{"compound": "alpha-quartz SiO2", "system": "C at the O position, charge -1, spin 1/2, about C1 symmetry, nucleus: O with 2 Si at 1.60 to 1.62 Å, 3.49 Å from the atom with the most spin", "method": "r2SCAN on HSE06 geometries", "remark": "in a test radical the isotropic part was over 25% off the all-electron value", "¹⁷O A_iso [MHz]": -4.36, "oxygen-17 anisotropic hyperfine constant b, defined by A∥ = a + 2b [MHz]": -0.86}
{"compound": "HfO2", "space_group": "Pca21", "system": "vacancy of Hf, charge -1, spin 1/2, about C1 symmetry, nucleus: O with 1 O at 1.32 Å and 2 Hf at 2.26 to 2.39 Å, 1.32 Å from the atom with the most spin", "method": "r2SCAN on HSE06 geometries", "remark": "the state is in doubt; the electron may be partly the host's own; in a test radical the isotropic part was over 25% off the all-electron value", "¹⁷O A_iso [MHz]": -53.7, "oxygen-17 anisotropic hyperfine constant b, defined by A∥ = a + 2b [MHz]": -58.1}